AlB₄N₅ in I4̄m2, #119, -0.75% isotropic strain within the (001) plane by DFT-PBEsol => wavenumber of the lowest-lying optical phonon at the Brillouin zone centre (negative if imaginary) 240.8 cm⁻¹, mean high-frequency relative permittivity 4.787, polarization-averaged long-wavelength refractive index 2.188, signed birefringence (nε − nω) 0.018
MnPtCl₆ in R3̄, #148 by DFT (r2SCAN) => ΔEf -0.95 eV per atom
In₂C₃N₆ in C2/m, #12 by DFT (r2SCAN) (remark: without LO-TO splitting) => highest optical phonon frequency at Γ 2124 cm⁻¹
KGeSb in P6₃mc, #186 by DFT-PBEsol => C33 43.27 GPa, C44 15.06 GPa, Poisson's ratio from the Hill-averaged bulk and shear moduli 0.242, polycrystalline longitudinal sound velocity 3.535 km/s, transverse acoustic velocity vT in polycrystalline form 2.063 km/s, Debye temperature from elastic constants 216.0 K
WNbCN in Pmma, #51, lattice fixed to that of TaNbCN by hybrid DFT (HSE06) => mean density of states in a window of roughly ±0.2 eV centred on EF 0.172 states/eV per atom
ScSi₂ in Cmcm, #63 by HSEsol => mean density of states in a window of roughly ±0.2 eV centred on EF 0.294 states/eV per atom
BaPdZn₂ in R3̄m, #166 by DFT-PBEsol => bulk resistivity × MFP, directional mean 14.20 10⁻¹⁶ Ω m², resistivity–mean free path product in the basal plane 11.35 10⁻¹⁶ Ω m², c-axis resistivity scaling figure of merit (ρ0λ) 28.54 10⁻¹⁶ Ω m², Poisson's ratio from the Hill-averaged bulk and shear moduli 0.362, polycrystalline longitudinal sound velocity 3.381 km/s, transverse acoustic velocity vT in polycrystalline form 1.571 km/s
In₃AlP₂As₂ in R3m, #160 by optB88-vdW (remark: doubtful: it includes the strain energy of another functional's geometry) => ΔEf -0.29 eV per atom
TiNi₄ in I4/m, #87 by optB88-vdW (remark: doubtful: it includes the strain energy of another functional's geometry) => ΔEf -0.32 eV per atom
TiVC₂ in P6₃/mmc, #194 by DFT (r2SCAN) => ΔEf -0.77 eV per atom
CaAuCuGe₂ in I4̄m2, #119 by PET-OMat-S (machine-learned potential) => K0 72 GPa
Hf₂MoAu in P4/mmm, #123 by PET-MAD-S 1.6 (machine-learned potential) => volume per atom 18.7 Å³/atom
Al3B2As5 in R3m, +2.4% biaxial strain in the (10-10) plane, other dimensions held by hybrid DFT (HSE06) => calculated direct gap Eg,dir 1.115 eV, strain energy 15.28 meV/atom, average in-plane stress (tensile positive) 5.063 GPa
LaCo₂BGe in I4mm, #107 by SOGGA => mean density of states in a window of roughly ±0.4 eV centred on EF 0.580 states/eV per atom
Be₃Mg₅S₆Se₂ in P3m1, #156 by AK13 => mean high-frequency relative permittivity 3.811, polarization-averaged long-wavelength refractive index 1.952, signed birefringence (nε − nω) -0.040
Cu₃TaSeS₂Te in Cm, #8 by DFT (r2SCAN) => volume per atom 22.6 Å³/atom
NaBC in P63/mmc, -3% biaxial strain in the (0001) plane by DFT (r2SCAN) => lattice strain perpendicular to the (0001) planes 0.113 %
Ta5V in Cmmm, +2.25% biaxial strain in the (010) plane, other dimensions held by MS-PBEl => calculated energy gap 0.00 eV
Ba₂GaSbO₆ in Fm3̄m, #225 by DFT (LDA) => calculated direct gap Eg,dir 0.637 eV
KRbMg₃GeP₄ in P2, #3 by PBEsol+D3(BJ) => energy relative to the composition-weighted average of Rb₂Mg₃GeP₄ and K₂Mg₃GeP₄ in their C222 forms 0.708 meV/atom
NaLiCo₂O₄ in R3̄m, #166, 2/2 SL by DFT-PBEsol => volume per atom 8.6 Å³/atom
Cs2TaNbO6 in Amm2 by DFT-PBEsol => volume per atom 15.3 Å³/atom
TiMnGa2 in P4/mmm by hybrid DFT (HSE06) => magnetic moment 0.94 μB/atom
FrAg4Br5 in Immm, on the lattice of FrK4Br5 by PET-MAD-S 1.6 (machine-learned potential) => wavenumber of the lowest-lying optical phonon at the Brillouin zone centre (negative if imaginary) -71.58 cm⁻¹
Ru3PtNi2 in P3m1 by PET-OMat-S (machine-learned potential) => modulus of rigidity (Hill average) 106.4 GPa, Young's modulus E in the Hill approximation 278.9 GPa, C11 424.7 GPa, C12 175.5 GPa, C13 148.0 GPa, C33 417.9 GPa
Ti₂NbCoIr₂Al₆ in Amm2, #38 by OFR2 => volume per atom 14.4 Å³/atom
SnGe₅ in P4̄m2, #115 by GFN1-xTB (tight binding) => volume per atom 25.6 Å³/atom
Cd₄MgZnSe₅Te in Cm, #8 by DFT-PBEsol => hole effective mass (harmonic mean over directions) 0.242 m_e, modulus of rigidity (Hill average) 15.67 GPa, Young's modulus E in the Hill approximation 42.58 GPa, highest zone-center phonon frequency of the computed cell 289.7 cm⁻¹, energy relative to the composition-weighted average of Cd₄Zn₂Se₅Te and Cd₄Mg₂Se₅Te in their Cm forms 9.824 meV/atom, Poisson's ratio from the Hill-averaged bulk and shear moduli 0.358
CaPbO₂S in P4mm, #99 by AM05 => mean density of states in a window of roughly ±0.2 eV centred on EF 0.193 states/eV per atom
Ba₃LaY₃O₉ in R3, #146 by DFT (r2SCAN) => lattice constant a 6.129 Å, unit-cell parameter c 26.23 Å, calculated density 5.613 g/cc, average nearest-neighbor distance ⟨dNN⟩ 2.319 Å
W₃Te in Pm3̄n, #223, lattice fixed to that of Nb₃Te by HSEsol+SOC => mean density of states in a window of roughly ±0.2 eV centred on EF 0.573 states/eV per atom
SrZn₂P₂ in I4/mmm, #139 by DFT-PBEsol => modulus of rigidity (Hill average) 23.84 GPa, Young's modulus E in the Hill approximation 63.67 GPa, C11 155.4 GPa, C12 18.76 GPa, C13 32.74 GPa, C33 105.8 GPa